Calculated properties

One impact of a neutral 25 eV Ar atom on fluorinated m-HfO2(-111) (18.3 F nm⁻²) after 4.6 nm⁻² O → 2 F exchanges (incident along the normal, on a line that passes 0.85 Å from F 2.1 Å below the top and 1.61 Å from Hf 2.9 Å below the top, slab at 0 K, depths below the host's highest atom, negative above it) was studied in r2SCAN molecular dynamics (remark: the total energy wasn't well conserved; one trajectory, not a mean), where its kinetic energy carried by the projectile 34.7 fs into the trajectory equals 14.21 eV, its kinetic energy carried by the projectile 39 fs into the trajectory equals 10.96 eV, its kinetic energy carried by the projectile 62.5 fs into the trajectory equals 4.41 eV, its kinetic energy carried by the projectile 110.1 fs into the trajectory equals 1.92 eV, its kinetic energy carried by the projectile 181.9 fs into the trajectory equals 1.94 eV and its kinetic energy carried by the projectile 223.9 fs into the trajectory equals 2.01 eV.